Computed values

tantalum(V) oxide [Pmmn], -0.75% biaxial strain in the (100) plane; rev-vdW-DF2; conduction-band effective mass: 0.42 m_e
Cd4Te3Se [P-43m], on the lattice of Hg4Te3Se; revTPSS; conduction-band effective mass: 0.07 m_e
Li2TiMoO6 [R-3]; DFT-LDA; conduction-band effective mass: 0.52 m_e
ScPb2SbO6 [Imm2], -1.6% biaxial strain in the (100) plane; AM05; conduction-band effective mass: 0.35 m_e